Simulation summary

bare Ru(0001) versus methylated amorphous SiO2 (a model of SiOCH), with 2.8 Si-CH3 and 1.4 OH per nm², initial uptake of (2,4-dimethylpentadienyl)(ethylcyclopentadienyl)ruthenium after the inhibitor 3-hexyne (100 Pa; a layer with a one-molecule gap in each cell wherever it stays), precursor at 10 Pa; transition-state theory on rev-vdW-DF2//r2SCAN+rVV10 (no better than guessing on published processes) (remark: this method missed its lab check on sticking probabilities; first steps on ideal surfaces, not a film's selectivity; one patch of a glass that a learned potential made; the slab may have a lower form; this approach missed its lab check on selectivity; uptake on Ru(0001) is rough; uptake on SiOCH may be too low); base-10 logarithm of the uptake rate on Ru(0001) relative to SiOCH at 250 °C -1.9; base-10 logarithm of the uptake rate on Ru(0001) relative to SiOCH at 350 °C -1.7